Compound & Case & Theory & Remark & Result \\
\hline
amorphous In-Ga-Zn oxide (In:Ga:Zn = 2:1:2) & O atom (of a hydroxyl; neighbours Zn at 1.94 Å (which has 4 O), In at 2.06 Å (5 O); H at 0.987 Å; 0.99 Å from the defect) at interstitial H (charge +1; as a hydroxyl; nearest metals Zn at 2.5 Å, In at 2.7 Å, Zn at 2.7 Å, In at 2.8 Å and In at 3.5 Å), 1 eV broadening, energy scale calibrated to ZnO's measured peak & r2SCAN with half a core hole & not checked against measurements; a learned potential made the glass; includes a lasting rearrangement of the glass & X-ray absorption cross-section σ at O K-edge peak 1 of 2 0.98 Mb; σ$_{peak}$ (O K-edge, 2nd of 2 peaks) 1.43 Mb \\
sublimation 1/2 Al2(C4H11OSi)2(CH2SiMe3)4(s) → AlC12H33OSi3(g) (C4H11OSi has SMILES C[Si](C)(C)C[O-], CH2SiMe3 has SMILES C[Si](C)(C)[CH2-]) & molecular crystal, space group P-1, 2 formula units per primitive cell, hypothetical packing copied from the Ga analogue & rev-vdW-DF2 & this method missed its lab check on differences between like compounds; probably too high, as the crystal has no thermal expansion or disorder & ΔS$_{sub}$(298 K, 1 bar) 282 J/(mol K) \\